Computed values

| crystal | symmetry | system | method | remark | result | expt. |
|---|---|---|---|---|---|---|
| Ta3Te2 | I4/mmm | sheet, 1 layer | HSE06+D3(BJ) | - | calculated band gap 0.00 eV | - |
| ZrTaSi (100) surface | P4/nmm, tetragonal | 7.6 Å thick film | HISS | - | work function 4.13 eV | - |
| LaPt$_6$Ga$_4$ | P-6m2, hexagonal | point defect V$_\text{Pt}^{0}$ (11-fold site), 33-atom cell, chemical potentials of the pure elements | r2SCAN+SOC | doubtful: it includes the strain energy of another functional's geometry | formation energy 1.29 eV | - |
| Ti$_3$Mo$_4$RuN$_8$ | Cm, monoclinic | point defect V$_\text{N}^{0}$ (site 3 of 8), 32 atoms per supercell | HISS | - | density of states within about 0.4 eV of the Fermi level 0.199 states/eV per atom | - |
| HfZr$_3$Sn$_2$N$_2$ | P3m1, trigonal | point defect Ti$_\text{Zr}$ (site 1 of 3), substituted fraction x = 1/12 | PET-OMat-S (machine-learned potential) | - | substitution energy 0.29 eV | - |
| SrZrO3 | Pnma | Bi substituting for Zr, 1 in 8 | HSE | doubtful: it includes the strain energy of another functional's geometry | substitution energy 9.10 eV | - |
| Ca2MgAg3Al4 | P-4m2 | neutral Al-on-Ca antisite, 30-atom cell | GGA-PBEsol | - | mean outward shift of the defect site's first shell of neighbours -0.102 Å; largest shift of a host atom 1.721 Å | - |
| Ag$_2$F$_5$ | P-1, triclinic | point defect Cd$_\text{Ag}$ (site 3 of 4), substituted fraction x = 1/8 | GGA-PBEsol | - | lattice constant a 5.884 Å; lattice constant b 5.889 Å; lattice constant c 7.550 Å; mean distance from the doped site to its 4 nearest neighbours 2.156 Å; change in volume per atom -0.204 % | - |
| RuNiCu$_4$Al$_6$ | P4mm, tetragonal | point defect Ru$_\text{Cu}^{0}$ (site 2 of 4), 48-atom cell, chemical potentials of the pure elements | r²SCAN | - | formation energy -1.89 eV | - |
| MgCu$_2$GeSe$_4$ (100) surface | I-42m, tetragonal | 11.4 Å thick film | GGA-PBEsol | - | ionization potential 5.70 eV | - |
| Pb4SnSSe4 | C2/m | - | HSE | doubtful: it includes the strain energy of another functional's geometry | formation energy -0.55 eV per atom | - |
| Ti$_4$Ru$_2$Fe$_4$Ir$_2$ZnGa$_3$ | Fmm2, orthorhombic | - | r²SCAN | - | net magnetic moment 0.21 μB per atom | - |
| Ge2OF4 | Cc | neutral F vacancy (site 1 of 4), 28-atom cell | HSE | - | calculated widest gap near the Fermi level 2.583 eV; calculated gap between filled and empty levels 2.295 eV; net spin moment of the cell 1 μB | - |
| SrO2 | Immm | - | MACE-MPA-0 (machine-learned potential) | - | formation energy -2.09 eV per atom | SrO2 (I4/mmm): formation enthalpy -156.4 kcal/mol (single crystal, 298 K) |
| TiIr$_2$Ga | I4/mmm, tetragonal | - | GGA-PBEsol | - | elastic Debye temperature 381.4 K | - |
| In$_2$AlAs$_3$ | Pm, monoclinic | point defect Sn$_\text{Al}$ (site 1 of 2), substituted fraction x = 1/4 | OFR2 | doubtful: it includes the strain energy of another functional's geometry | substitution energy 1.45 eV | - |
| 1T-PtSe$_2$ | P-3m1, trigonal | platinum-site vanadium, substituted fraction x = 1/9 | r2SCAN+D3(BJ) | - | substitution energy -0.63 eV | - |
| KFeMo$_2$O$_8$ (10-10) surface | P-3m1, trigonal | 9.8 Å thick film | GGA-PBEsol | - | surface energy 1.60 J/m² | - |
| ZrTi$_3$N$_2$ (010) surface | Amm2, orthorhombic | 6.9 Å thick film | MS1 | - | density of states within about 0.2 eV of the Fermi level 0.693 states/eV per atom | - |
| LaGa$_2$ | Fd-3m, cubic | - | GGA-PBEsol | - | density of states within about 0.4 eV of the Fermi level 0.578 states/eV per atom | - |
| Ag$_8$Al | I4/mmm, tetragonal | - | HISS | - | calculated band gap 0.00 eV | - |
| K$_2$PtH$_4$ (100) surface | P4$_2$/mnm, tetragonal | 5.6 Å thick film | HSE | - | surface energy 0.21 J/m² | - |
| Mg$_3$Pt$_2$Sn$_2$ | P6$_3$/mmc, hexagonal | point defect Ag$_\text{Mg}$ (11-fold site), substituted fraction x = 1/18 | HSE | doubtful: it includes the strain energy of another functional's geometry | substitution energy 0.41 eV | - |
| Ga8PAs7 | Cm | Si substituting for Ga (site 2 of 8), 1 in 16 | N12 | doubtful | substitution energy 1.29 eV | - |
| LiBa3Nb2O9 | P-3m1 | - | HSE | - | density of states within about 0.4 eV of the Fermi level 0.504 states/eV per atom | - |
| delafossite PtCoO$_2$ | - | point defect Cd$_\text{Co}$, substituted fraction x = 1/7 | HSE | doubtful | density of states within about 0.4 eV of the Fermi level 0.093 states/eV per atom | - |
| Ag$_2$AlGaS$_2$Te$_2$ | C2, monoclinic | - | GGA-PBEsol | - | highest zone-centre vibration of the computed cell 406.4 cm⁻¹; energy of mixing from AgGaSTe and AgAlSTe in the I212121 structure 0.612 meV/atom | - |
| Ti$_3$Ir$_2$NiSi$_3$ | P-62m, hexagonal | - | optB86b-vdW | - | density of states within about 0.4 eV of the Fermi level 0.688 states/eV per atom | - |
| LaRhC$_2$ | P4$_1$, tetragonal | point defect V$_\text{Rh}^{0}$, 32 atoms per supercell | HSE | - | calculated gap between filled and empty levels 0.000 eV | - |
| ZrTa$_2$SiC$_4$ | P3m1, trigonal | - | r²SCAN | - | density of states within about 0.4 eV of the Fermi level 0.432 states/eV per atom | - |
| YGaGe | P3m1 | (11-20) surface, 8.2 Å film | HSE | doubtful: it includes the strain energy of another functional's geometry | surface energy 0.91 J/m² | - |
| TaNbNi$_2$Al$_4$ (010) surface | Cm, monoclinic | 5.6 Å thick film | r2SCAN+rVV10 | - | density of states within about 0.2 eV of the Fermi level 0.735 states/eV per atom | - |